First-principles data

Au1 Cu1 Sn1 Zr1 (space group F-43m, #216) by PBEsol (remark: without LO-TO splitting) -> top optical phonon 136 cm-1